Simulation summary

bare W(110), tris(cyclopentadienyl)lanthanum adsorbed on a full inhibitor layer of butanethiol (bound by BuSH → C4H9S* + ½ H2; 6.1 per nm²), 1.48 nm² cell | r²SCAN+rVV10 | shortest distance from the molecule's La to an inhibitor's H 2.81 Å | height of the precursor's La above the undisturbed layer's top heavy atom 3.4 Å | net Bader charge of the adsorbed molecule 0.00 e